Ag<sub>5</sub>Sb (space group P-62m, no. 189); DFT-r2SCAN; B<sub>0</sub> 90 GPa
Sc<sub>2</sub>Ni<sub>2</sub>Sn (space group P4/mbm, no. 127); DFT-r2SCAN; B<sub>0</sub> 112 GPa
La2MgPd3Si4 (space group P-4m2); DFT-r2SCAN; B<sub>0</sub> 111 GPa
Ca<sub>5</sub>MgZn<sub>2</sub> (space group I4/mcm, no. 140); DFT-r2SCAN; B<sub>0</sub> 26 GPa
LaZrF<sub>7</sub> (space group P2<sub>1</sub>, no. 4); DFT-r2SCAN; B<sub>0</sub> 43 GPa
Ca2Zn3Al (space group Cm); DFT-r2SCAN; B<sub>0</sub> 51 GPa
Zr<sub>10</sub>CrSb<sub>5</sub> (space group I422, no. 97); DFT-r2SCAN; B<sub>0</sub> 115 GPa
YMg<sub>5</sub>Pd (space group Cmcm, no. 63); DFT-r2SCAN; B<sub>0</sub> 52 GPa
YZnIn (space group P6<sub>3</sub>mc, no. 186); DFT-r2SCAN; B<sub>0</sub> 71 GPa
Gd<sub>3</sub>CdAlS<sub>7</sub> (space group P6<sub>3</sub>, no. 173); DFT-r2SCAN; B<sub>0</sub> 59 GPa
MgIrGe2 (space group Cmcm); DFT-r2SCAN; B<sub>0</sub> 125 GPa
oxammite ((NH<sub>4</sub>)<sub>2</sub>C<sub>2</sub>O<sub>4</sub>·H<sub>2</sub>O); r²SCAN+rVV10; B<sub>0</sub> 31 GPa
PrOs2 (space group P63/mmc); DFT-r2SCAN; B<sub>0</sub> 204 GPa
HfV<sub>2</sub>H<sub>4</sub> (space group I4<sub>1</sub>/a, no. 88); DFT-r2SCAN; B<sub>0</sub> 181 GPa
Co3Ru (space group P-6m2); DFT-r2SCAN; B<sub>0</sub> 241 GPa
LiCuO2 (space group C2/m); DFT-r2SCAN; B<sub>0</sub> 92 GPa